| Crystal | Symmetry | experiment | Method | Result |
|---|---|---|---|---|
| Sr₃MnAsF₅ | R3m, #160 | - | r2SCAN | μ₀M (noncollinearity allowed) 0.00 T; m_net per magnetic atom (spins free to rotate) 0.00 Bohr magnetons |
| CaPo | F4̄3m, #216 | CaPo (halite type, Fm-3m): density 6.04 g/cm³ | r2SCAN | volumetric mass density 4.34 g/cm^3; energy relative to competing phases 271 meV/atom; cohesion energy 3.50 eV atom⁻¹ |
| TlAgZr₂Se₅ | P2₁/m, #11 | - | HSE06 | calculated Eg (direct) 1.22 eV |
| LiCo₂Mn₃O₈ | Cm, #8 | - | r2SCAN | largest local moment 3.24 Bohr magnetons; Js 0.00 T; lowest energy among non-FM spin configurations, referenced to FM -69 meV per magnetic atom |